Formula; Symmetry; System; Method; Remark; EA [eV]
SrGe2I6; -; freestanding sheet; GAM; -; 3.48
BiSO(100) surface; I4/mmm; slab thickness = 7.8 Å; SOGGA; -; 3.63
tetragonal AgCsCl2(001) surface; -; slab thickness = 9.7 Å; DFT-HSE06; -; 2.25
MnCaF6(001) surface; Fm-3m; slab thickness = 8.1 Å; DFT-PBEsol; -; 5.94
AgCaF3(11-20) surface; R3c; slab thickness = 11.9 Å; DFT-HSE06; -; 2.98
Ca2MnO4 (dicalcium manganate); -; (010)-cut slab, with a thickness of about 14 Å, orientation given in the ordered crystal's own axes; DFT-r2SCAN; -; 2.83
Ge2SnF8; -; sheet; HISS; -; 2.69
BiTeCl (bismuth tellurium chloride); P63mc; freestanding sheet, 2 monolayers; r2SCAN+D3(BJ); doubtful; 3.99